[vdW-DF] CuNaSe in No. 187: energy of formation = -0.66 eV/atom
[PET-MAD-S 1.6+D3(BJ) (machine-learned potential)] BeGe2N4Zn in No. 82: lowest optical phonon at the zone centre (negative if imaginary) = 207.4 cm⁻¹
[PBEsol+D3(BJ)] elpasolite Cs2CuF6K, biaxially strained by -2.4% in the (111) plane, cell otherwise fixed: net moment = 0.20 μB/atom
[DFT (r2SCAN)] Ti4O2PSe in P-6m2: energy of formation = -1.78 eV/atom